First-principles data

Interstitial As in cubic Sc2O3 (Ia-3) was studied in hybrid DFT (HSE06) (remark: the guest may have taken a host atom's site), where its As–Sc nearest-neighbour bond length for charge -3 equals 2.38 angstrom.